DFT results

[r²SCAN+rVV10] isolated Co adatom at the B-type step (triangular microfacet) on Mg(0001) (remark: the adatom is metastable, as it's lower once it enters or rearranges the surface): first-neighbor distance to Mg at the foot of the step = 2.54 Å, absolute value of the Hirshfeld magnetic moment at the step's foot = 2.05 Bohr magnetons